formula; space group; theory; main component V_zz of the EFG tensor at Sr [×10²¹ V/m²]; η_Q(Sr); magnitude of the Sr quadrupole coupling constant [MHz]; position of the highest-frequency peak in the strontium NQR spectrum [MHz]; main component V_zz of the EFG tensor at Al [×10²¹ V/m²]; η_Q(Al)
SrAl2S4; Cccm; r2SCAN; 3.61; 0.35; 26.6; 4.39; -1.28; 0.26